First-principles data

GeSi2C2Sn (P3m1), Ga substituting for Ge, 1 in 4 | TPSS (remark: doubtful: it includes the strain energy of another functional's geometry) | substitution energy -0.14 eV
V2N3 (P-3m1), Mo substituting for V, 1 in 14 | GGA-PBEsol | substitution energy 1.16 eV
Cs2ClBr (R-3m, no. 166), I-for-Br substitution, 1 in every 7 substituted | PBE+D4 (remark: doubtful: it includes the strain energy of another functional's geometry) | substitution energy 0.45 eV
Mg2ZnO3 (C2/c), Cu substituting for Zn, 1 in 6 | SevenNet-0 (machine-learned potential) | substitution energy 1.84 eV
yavapaiite-type BaGeP2O8, F-for-O substitution (4-fold site), 1 in every 24 substituted | vdW-DF-cx (remark: doubtful: it includes the strain energy of another functional's geometry) | substitution energy 1.64 eV
Y3In2Al2GaN8 (Cm, no. 8), Ti-for-Y substitution (site 3 of 3), 1 in every 6 substituted | r2SCAN+D3(BJ) | substitution energy 0.15 eV
Sn2GeSeTe2 (P3m1, no. 156), S-for-Te substitution (6-fold site), 1 in every 8 substituted | GGA-PBEsol | substitution energy -0.28 eV
double perovskite Ba2CoWO6, Cu-for-Co substitution, 1 in every 4 substituted | GGA-PBEsol | substitution energy 0.77 eV
Ga2AlAs3 (Imm2), Ge substituting for As (next to 2 Al and 2 Ga), 1 in 15 | MACE-MPA-0+D3(BJ) (machine-learned potential) | substitution energy 1.17 eV
Sn4Ge2Se3Te3 (Pm), Bi substituting for Te (site 1 of 3), 1 in 6 | GGA-PBEsol | substitution energy 0.84 eV
NaAlSi (P4/nmm, no. 129), Sn-for-Al substitution, 1 in every 8 substituted | r²SCAN | substitution energy 1.15 eV
C54 TiSi2 (Fddd), Nb substituting for Ti, 1 in 12 | GGA-PBE (remark: doubtful: it includes the strain energy of another functional's geometry) | substitution energy -0.02 eV
GeSi7 (R3m, no. 160), As-for-Ge substitution, +1% (0001) biaxial strain ({111} of the parent cubic lattice), 1 out of 4 replaced | r²SCAN (remark: doubtful: it includes the strain energy of another functional's geometry) | substitution energy 0.45 eV
SrPbNb2O6 (Fm-3m, no. 225), Sb-for-Pb substitution, 1 in every 4 substituted | r²SCAN (remark: doubtful: the cell's symmetry or starting geometry may have kept it from a lower structure) | substitution energy 2.75 eV
Cd2SeTe (P3m1, no. 156), Bi-for-Te substitution, 1 in every 9 substituted | LDA | substitution energy 1.76 eV
In2GaAs2Sb (P3m1, no. 156), Te-for-As substitution (next to 4 In), 1 in every 8 substituted | SevenNet-0 (machine-learned potential) | substitution energy 0.03 eV